Computed values

* SiClF3* dissociation to SiClF2* and F* on C54-phase TiSi2(131) with mixed Si/Ti termination (indexed with a < b < c): harmonic transition-state theory on optB88-vdW//rev-vdW-DF2 (remark: the same calculation in rev-vdW-DF2 missed its lab check on barriers; DFT didn't follow the whole path) 200 °C forward rate constant, log10(k/s⁻¹) 9.8, 300 °C forward rate constant, log10(k/s⁻¹) 10.2, 400 °C forward rate constant, log10(k/s⁻¹) 10.5, log10 of the reverse rate coefficient in s⁻¹ per surface site at 300 °C, for unit coverages of the reacting species -5.2, base-10 logarithm of the reactive sticking coefficient at 300 °C -0.4
* elementary step CCHCHCHCCHCHC* → CCHCHCHC* + CHCHC* on Rh(111) at an N precoverage of 4.0 nm⁻², slab cell with a surface area of 1.01 nm²: harmonic transition-state theory on optB88-vdW//rev-vdW-DF2 (remark: the same calculation in rev-vdW-DF2 missed its lab check on clean surfaces' barriers; the layer rearranges into a higher form than its reference, and a lower one may exist) 200 °C forward rate constant, log10(k/s⁻¹) 1.3, 300 °C forward rate constant, log10(k/s⁻¹) 3.5, 400 °C forward rate constant, log10(k/s⁻¹) 5.1, log10 of the reverse rate coefficient in s⁻¹ per surface site at 300 °C, for unit coverages of the reacting species 2.9
* SiIN(CH3)2(ads) → N(CH3)2(ads) + SiI(ads) on Si-terminated t-MoSi2(112): harmonic transition-state theory on rev-vdW-DF2 (remark: this method missed its lab check on barriers) 200 °C forward rate constant, log10(k/s⁻¹) 11.8, 300 °C forward rate constant, log10(k/s⁻¹) 12.0, 400 °C forward rate constant, log10(k/s⁻¹) 12.2
* C5H5* → cyclo[CCHCHCHCH]* + H* on Al/Ni-terminated NiAl(110): harmonic transition-state theory on r2SCAN+rVV10//rev-vdW-DF2 (remark: the same calculation in rev-vdW-DF2 missed its lab check on barriers; the barrier may be too low, as DFT didn't follow the whole path) 200 °C forward rate constant, log10(k/s⁻¹) 3.6, 300 °C forward rate constant, log10(k/s⁻¹) 5.5, 400 °C forward rate constant, log10(k/s⁻¹) 6.9, log10 of the reverse rate coefficient in s⁻¹ per surface site at 300 °C, for unit coverages of the reacting species 7.0
* reaction Al(Me-amd)* → Al* + Me-amd* on Al-terminated RuAl(100), Me-amd: N,N'-dimethylacetamidinate: harmonic transition-state theory on rev-vdW-DF2 (remark: this method missed its lab check on barriers) 200 °C forward rate constant, log10(k/s⁻¹) 11.3, 300 °C forward rate constant, log10(k/s⁻¹) 11.8, 400 °C forward rate constant, log10(k/s⁻¹) 12.1, log10 of the reverse rate coefficient in s⁻¹ per surface site at 300 °C, for unit coverages of the reacting species 9.5
* reaction Ru(C2H5)Cp(CO)2* → RuCp(CO)2* + C2H5* on Ru(0001) precovered with 1.3 (Cp) per nm², slab cell with a surface area of 1.59 nm²: harmonic transition-state theory on r2SCAN+rVV10//rev-vdW-DF2 (remark: the same calculation in rev-vdW-DF2 missed its lab check on clean surfaces' barriers; may be too fast, as any rise to the separated fragments isn't counted) 200 °C forward rate constant, log10(k/s⁻¹) 9.2, 300 °C forward rate constant, log10(k/s⁻¹) 9.8, 400 °C forward rate constant, log10(k/s⁻¹) 10.2, log10 of the reactive sticking coefficient at 300 °C, neglecting site blocking by the layer 0.0
* reaction cyclo[C(CCH2)CCHCHCH]* → cyclo[CCCHCHCH]* + CH2C* on Si-terminated NiSi2(111): harmonic transition-state theory on rev-vdW-DF2 (remark: this method missed its lab check on barriers) 200 °C forward rate constant, log10(k/s⁻¹) -3.3, 300 °C forward rate constant, log10(k/s⁻¹) -0.5, 400 °C forward rate constant, log10(k/s⁻¹) 1.5, log10 of the reverse rate coefficient in s⁻¹ per surface site at 300 °C, for unit coverages of the reacting species 4.4
* the reaction Ni(CH2CHCH2)(Cp)* → Ni(CH2CHCH2)* + (Cp)* on Ni/Si-terminated NiSi(010) (axes b < a < c): harmonic transition-state theory on optB88-vdW//rev-vdW-DF2 (remark: the same calculation in rev-vdW-DF2 missed its lab check on barriers; the path may rise further; only an estimate, as no saddle converged) 200 °C forward rate constant, log10(k/s⁻¹) 11.5, 300 °C forward rate constant, log10(k/s⁻¹) 11.6, 400 °C forward rate constant, log10(k/s⁻¹) 11.8, log10 of the reverse rate coefficient in s⁻¹ per surface site at 300 °C, for unit coverages of the reacting species -5.0, base-10 logarithm of the reactive sticking coefficient at 300 °C 0.0